DFT results

Calculations on hexagonal Co₂AlCu (space group P6̄m2, no. 187) with EAM (force field) yield an elastic modulus C44 of 41.59 GPa, a Poisson's ratio (Voigt–Reuss–Hill average) of 0.336, a polycrystalline longitudinal elastic wave velocity vl of 4.905 km s⁻¹, a transverse wave speed cT in a polycrystalline solid of 2.438 km s⁻¹ and a Debye temperature from elastic constants of 352.8 K.
With MACE-MPA-0+D3(BJ) (machine-learned potential), we obtain for KLaSn2O6 (space group P4/mmm) an elastic modulus C44 of 74.62 GPa, a Poisson's ratio (Voigt–Reuss–Hill average) of 0.271, a polycrystalline longitudinal elastic wave velocity vl of 6.598 km s⁻¹, a transverse wave speed cT in a polycrystalline solid of 3.700 km s⁻¹ and a Debye temperature from elastic constants of 514.1 K.
With SevenNet-l3i5 (machine-learned potential), we obtain for Ca2TaSnO6 (space group P4/mmm) an elastic modulus C44 of 33.99 GPa, a Poisson's ratio (Voigt–Reuss–Hill average) of 0.320, a polycrystalline longitudinal elastic wave velocity vl of 5.953 km s⁻¹, a transverse wave speed cT in a polycrystalline solid of 3.061 km s⁻¹ and a Debye temperature from elastic constants of 428.9 K.
With MACE-MPA-0 (machine-learned potential), we obtain for tetragonal Mo₂Fe₂N (space group P4/mmm, no. 123) an elastic modulus C44 of 76.25 GPa, a Poisson's ratio (Voigt–Reuss–Hill average) of 0.311, a polycrystalline longitudinal elastic wave velocity vl of 6.067 km s⁻¹, a transverse wave speed cT in a polycrystalline solid of 3.180 km s⁻¹ and a Debye temperature from elastic constants of 462.6 K.
Calculations on rhombohedral Cd₂STe (space group R3m, no. 160) with PBEsol yield an elastic modulus C44 of 12.50 GPa, a Poisson's ratio (Voigt–Reuss–Hill average) of 0.361, a polycrystalline longitudinal elastic wave velocity vl of 3.553 km s⁻¹, a transverse wave speed cT in a polycrystalline solid of 1.659 km s⁻¹ and a Debye temperature from elastic constants of 180.4 K.
With MACE-MPA-0 (machine-learned potential), we obtain for tetragonal Mn₅Co₄Pd (space group P4/m, no. 83) an elastic modulus C44 of 121.9 GPa, a Poisson's ratio (Voigt–Reuss–Hill average) of 0.284, a polycrystalline longitudinal elastic wave velocity vl of 5.893 km s⁻¹, a transverse wave speed cT in a polycrystalline solid of 3.238 km s⁻¹ and a Debye temperature from elastic constants of 461.8 K.
With GFN1-xTB (tight binding), we obtain for tetragonal GaAl₂P₃ (space group I4̄m2, no. 119) an elastic modulus C44 of 47.47 GPa.
Calculations on rock-salt TiN (space group Fm3̄m, no. 225) with RPBE yield an elastic modulus C44 of 155.0 GPa, a Poisson's ratio (Voigt–Reuss–Hill average) of 0.230, a polycrystalline longitudinal elastic wave velocity vl of 9.738 km s⁻¹, a transverse wave speed cT in a polycrystalline solid of 5.768 km s⁻¹ and a Debye temperature from elastic constants of 888.9 K. As measured, TiN (Fm-3m) has a C44 of 163 GPa (cubic), a Poisson's ratio of 0.222 (ceramic, hot isostatically pressed at 180 MPa, about 99.3% dense, vibrating discs), a longitudinal speed of sound of 9.4 km/s (Brillouin scattering), a transverse speed of sound of 5.72 km/s (Brillouin scattering) and a Debye temperature of 650 K.
With PET-OMat-S (machine-learned potential), we obtain for trigonal MnRuCo₂Si₂ (space group P3̄m1, no. 164) an elastic modulus C44 of 96.21 GPa.
With PET-OMat-S (machine-learned potential), we obtain for rhombohedral CuAc₄HgGe₂ (space group R3̄m, no. 166) an elastic modulus C44 of 16.84 GPa, a Poisson's ratio (Voigt–Reuss–Hill average) of 0.349, a polycrystalline longitudinal elastic wave velocity vl of 2.776 km s⁻¹, a transverse wave speed cT in a polycrystalline solid of 1.335 km s⁻¹ and a Debye temperature from elastic constants of 143.9 K.
With PET-OMat-S (machine-learned potential), we obtain for hexagonal ScTaInC (space group P6̄m2, no. 187) an elastic modulus C44 of 61.90 GPa.
With r2SCAN, we obtain for cubic LiWRu₂ (space group Fm3̄m, no. 225) an elastic modulus C44 of 89.82 GPa, a Poisson's ratio (Voigt–Reuss–Hill average) of 0.327, a polycrystalline longitudinal elastic wave velocity vl of 5.464 km s⁻¹, a transverse wave speed cT in a polycrystalline solid of 2.771 km s⁻¹ and a Debye temperature from elastic constants of 387.4 K.